DFT results

Task: estimate the PBE0-D3(BJ)//ωB97X-D3(BJ) result for the gas-phase oxidative addition CuCp + NH3 → CuH(NH2)Cp (remark: the same calculation in ωB97M-V missed its lab check on activation energies).
Answer: activation enthalpy at 298 K (from separated reactants, triplet path) 205.4 kJ/mol

Q: What does RPBE//PBE0-D3(BJ) give for the gas-phase reaction Pt(MeCp)(CH3)3 → Pt(CH3)2 + cyclo[C(CH3)CH(CH3)CHCHCH] (remark: the same calculation in ωB97M-V missed its lab check on main-group barriers)?
A: The activation enthalpy at 298 K (one step) is 175.6 kJ/mol.

Task: estimate the PBE0-D3(BJ) result for the gas-phase reaction Y(NEt2)3 → YH(NEt2)2 + EtN=CHMe (remark: not checked against measurements; the saddle lies below the separated products).
Answer: activation enthalpy at 298 K (one step) 98.1 kJ/mol and activation entropy at 298 K and 1 bar (one step) 6 J/(mol K)

Q: What does RPBE//PBE0-D3(BJ) give for the gas-phase reaction CH3N(CH3)CHO → HN(CH3)2 + CO (remark: the same calculation in ωB97M-V missed its lab check on main-group barriers)?
A: The activation enthalpy at 298 K (one step) is 302.8 kJ/mol.

Task: estimate the PBE0-D3(BJ)//ωB97X-D3(BJ) result for the silylation channel of the gas-phase SiHCl3 + SiH4 reaction leading to SiH3SiHCl2 + HCl (remark: not checked against measurements).
Answer: activation enthalpy at 298 K (from separated reactants, singlet path) 223.7 kJ/mol

Task: estimate the ωB97M-V//ωB97X-D3(BJ) result for the gas-phase reaction MoO2Br2 + Si(OH)(NH2)3 → MoO(OSi(NH2)3)(OH)Br2 (second reactant: a molecular model of a silanol on nitride; surface modeled: silicon nitride) (remark: not checked against measurements; another of the model's groups binds in the highest saddle, which may lie too low; part of the path wasn't followed, so the barrier may be higher).
Answer: activation enthalpy at 298 K (from separated reactants, singlet path) 8.8 kJ/mol

Task: estimate the ωB97M-V//ωB97X-D3(BJ) result for the gas-phase oxidative addition Ru(tmm)(CO)2 + Si2H6 → Ru(SiH3)2(tmm)(CO)2 (tmm: trimethylenemethane) (remark: this method missed its lab check on activation energies).
Answer: activation enthalpy at 298 K (from separated reactants, singlet path) -25.2 kJ/mol

Task: estimate the ωB97M(2)//PBE0-D3(BJ) result for the gas-phase reaction AuMe3(PMe3) + NH3 → AuMe2(NH2)(PMe3) + CH4 (remark: not checked against measurements; the barrier from the reactants' complex may be much higher).
Answer: activation enthalpy at 298 K (one step, from separated reactants) 173.3 kJ/mol

Task: estimate the r²SCAN-D4//PBE0-D3(BJ) result for the gas-phase reaction SiH2Br2 + HF → SiHFBr2 + H2 (remark: not checked against measurements; the barrier from the reactants' complex may be much higher).
Answer: activation enthalpy at 298 K (one step, from separated reactants) 107.2 kJ/mol

Q: What does r²SCAN-D4//ωB97X-D3(BJ) give for the gas-phase reaction WF6 + cyclo[NHSiH2NHSiH2] → W(cyclo[NSiH2NHSiH2])F5 + HF (second reactant: a molecular model of a silazane ring of two Si; surface modeled: silicon nitride) (remark: not checked against measurements; a structure keeps a stray imaginary mode)?
A: The activation enthalpy at 298 K (from separated reactants, singlet path) is 76.3 kJ/mol.

Q: What does r²SCAN-D4//ωB97X-D3(BJ) give for the vapor-phase conversion of RhCl(PF3) into Rh(SiH2Cl)Cl2(PF3) via SiH2Cl2 oxidative addition (remark: the same calculation in ωB97M-V missed its lab check on activation energies)?
A: The activation enthalpy at 298 K (from separated reactants, triplet path) is -3.3 kJ/mol.

Task: estimate the r²SCAN-D4//PBE0-D3(BJ) result for the gas-phase reaction Rh(Me-amd)(cod) + H2 → RhH(cod) + HMe-amd (Me-amd: N,N'-dimethylacetamidinato, cod: 1,5-cyclooctadiene) (remark: not checked against measurements; the saddle lies below the separated products; oxidative addition wasn't searched).
Answer: activation enthalpy at 298 K (one step, from separated reactants) 61.4 kJ/mol

Q: What does PBE0-D3(BJ)//ωB97X-D3(BJ) give for the gas-phase reaction Si(CH3)2(N(CH3)2)2 + SiH(OSiH3)3 → SiH(CH3)2(N(CH3)2) + Si(OSiH3)3(N(CH3)2) (second reactant: a molecular model of a hydride; surface modeled: silica) (remark: not checked against measurements)?
A: The activation enthalpy at 298 K (from separated reactants, singlet path) is 87.1 kJ/mol.

Task: estimate the r²SCAN-D4//PBE0-D3(BJ) result for the gas-phase reaction Hf(NMe2)3(O2CH) → HfH(NMe2)3 + CO2 (remark: not checked against measurements; the saddle lies below the separated products).
Answer: activation enthalpy at 298 K (one step) 172.2 kJ/mol

Task: estimate the PBE0-D3(BJ) result for the gas-phase reaction Nb(NtBu)(NMe2)3 → Nb(NtBu)H(NMe2)2 + MeN=CH2 (remark: not checked against measurements; the saddle lies below the separated products).
Answer: activation enthalpy at 298 K (one step) 187.1 kJ/mol and activation entropy at 298 K and 1 bar (one step) -4 J/(mol K)

Q: What does optB88-vdW//PBE0-D3(BJ) give for the gas-phase reaction Rh(cod)Cp → Rh(cyclo[CH2CH2CHCHCH2CHCHCH]) + CpH (cod: 1,5-cyclooctadiene) (remark: the same calculation in ωB97M-V missed its lab check on main-group barriers; the saddle lies below the separated products)?
A: The activation enthalpy at 298 K (one step) is 286.7 kJ/mol.

Q: What does r²SCAN-D4//PBE0-D3(BJ) give for the gas-phase reaction BCl2(OiPr) → BHCl2 + Me2CO (remark: not checked against measurements)?
A: The activation enthalpy at 298 K (one step) is 198.3 kJ/mol.

Task: estimate the RPBE//PBE0-D3(BJ) result for the gas-phase reaction SiH4 → SiH2 + H2 (remark: the same calculation in ωB97M-V missed its lab check on main-group barriers; the saddle lies below the separated products).
Answer: activation enthalpy at 298 K (one step) 207.3 kJ/mol

Task: estimate the CCSD(T)//PBE0-D3(BJ) result for the gas-phase reaction Sn(tBu)(NMe2)3 + NH3 → Sn(NH2)(NMe2)3 + isobutane (remark: not checked against measurements; the barrier from the reactants' complex may be much higher).
Answer: activation enthalpy at 298 K (one step, from separated reactants) 194.7 kJ/mol

Task: estimate the PBE0-D3(BJ) result for the gas-phase reaction CH2CHCHCCH2 → CH2CCHCCH + H2 (remark: the same calculation in ωB97M-V missed its lab check on main-group barriers).
Answer: activation enthalpy at 298 K (one step) 346.6 kJ/mol and activation entropy at 298 K and 1 bar (one step) -3 J/(mol K)

Task: estimate the PBE0-D3(BJ)//ωB97X-D3(BJ) result for the abstraction SiH3N(CH3)2(g) + OH(g) → SiH2N(CH3)2(g) + H2O(g) (remark: the same calculation in ωB97M-V missed its lab check on activation energies).
Answer: activation enthalpy at 298 K (from separated reactants, doublet path) -17.0 kJ/mol

Task: estimate the ωB97M-V//PBE0-D3(BJ) result for the gas-phase reaction CH3CH(CH3)NH2 → CH3CHCH2 + NH3 (remark: this method missed its lab check on main-group barriers).
Answer: activation enthalpy at 298 K (one step) 284.6 kJ/mol

Q: What does r²SCAN-D4//PBE0-D3(BJ) give for the gas-phase reaction Ti(NEt2)(OMe)3 → TiH(OMe)3 + EtN=CHMe (remark: not checked against measurements; the saddle lies below the separated products)?
A: The activation enthalpy at 298 K (one step) is 169.3 kJ/mol.

Task: estimate the ωB97M(2)//PBE0-D3(BJ) result for the gas-phase reaction CH3CH(CH3)NHCCH → CH3CHCH2 + CHCNH2 (remark: the same calculation in ωB97M-V missed its lab check on main-group barriers).
Answer: activation enthalpy at 298 K (one step) 293.7 kJ/mol

Task: estimate the PW6B95-D3(BJ)//ωB97X-D3(BJ) result for the silylation channel of the gas-phase Ta(CH3)3Cl2 + SiH4 reaction leading to Ta(SiH3)(CH3)2Cl2 + CH4 (remark: not checked against measurements).
Answer: activation enthalpy at 298 K (from separated reactants, singlet path) 110.9 kJ/mol

Q: What does PW6B95-D3(BJ)//ωB97X-D3(BJ) give for the gas-phase reaction MoH2Cp2 + Si(OH)(OSiH3)3 → MoH(OSi(OSiH3)3)Cp2 + H2 (second reactant: a molecular model of a lone silanol; surface modeled: silica) (remark: not checked against measurements)?
A: The activation enthalpy at 298 K (from separated reactants, singlet path) is 136.6 kJ/mol.

Task: estimate the r²SCAN-D4//PBE0-D3(BJ) result for the gas-phase reaction Zn(NEt2)2 → ZnH(NEt2) + EtN=CHMe (remark: not checked against measurements).
Answer: activation enthalpy at 298 K (one step) 165.5 kJ/mol

Task: estimate the ωB97M(2)//PBE0-D3(BJ) result for the gas-phase reaction Zr(NMe2)3(OtBu) → Zr(NMe2)3(OH) + Me2C=CH2 (remark: not checked against measurements).
Answer: activation enthalpy at 298 K (one step) 257.6 kJ/mol

Q: What does PBE0-D3(BJ)//ωB97X-D3(BJ) give for the protolytic elimination of H2 from SiHCl3 + (CH3)2NNH2 to form SiCl3NHN(CH3)2 in the gas phase (remark: the same calculation in ωB97M-V missed its lab check on activation energies)?
A: The activation enthalpy at 298 K (from separated reactants, singlet path) is 132.6 kJ/mol.

Task: estimate the PBE0-D3(BJ)//ωB97X-D3(BJ) result for the gas-phase abstraction AlH(CH3)2 + NH2 → Al(CH3)2 + NH3 (remark: the same calculation in ωB97M-V missed its lab check on activation energies; the saddle lies below the separated products).
Answer: activation enthalpy at 298 K (from separated reactants, doublet path) -113.8 kJ/mol

Task: estimate the ωB97M-V//ωB97X-D3(BJ) result for the gas-phase silylation Co(tmeda)Cl2 + Si2H6 → Co(tmeda)(SiH3)Cl + SiH3Cl (tmeda: tetramethylethylenediamine) (remark: not checked against measurements).
Answer: activation enthalpy at 298 K (from separated reactants, quartet path) 125.0 kJ/mol

Q: What does ωB97M-V//ωB97X-D3(BJ) (ωB97X-V for some structures) give for the gas-phase oxidative addition MoCp(CO)(NO) + CH3CH2I → Mo(C2H5)CpI(CO)(NO) (remark: this method missed its lab check on activation energies; backside and radical paths weren't searched)?
A: The activation enthalpy at 298 K (from separated reactants, singlet path) is 12.0 kJ/mol.